Computed values

crystal, symmetry, theory, theoretical widest gap near the Fermi level [eV], theoretical gap between filled and empty levels [eV]
Rb2KTeH, #123, r²SCAN, 2.890, 2.890